Computed values

r²SCAN on HSE06 geometries gives interstitial F next to interstitial H in monoclinic HfO2 (P21/c) (charge -1, spin 1/2, about C1 symmetry, nucleus: Hf with 7 O at 2.08 to 2.27 Å and 1 H at 2.42 Å, with the most spin) (remark: hardly checked against measurements for such a metal; this charge is never the stable one; the orbital term is left out, and may be large; the isotropic part lacks core polarization) an isotropic component of the ¹⁷⁷Hf hyperfine tensor of -21.0 MHz and a dipolar ¹⁷⁷Hf hyperfine coupling constant T (A∥ = a_iso + 2T) of 4.34 MHz.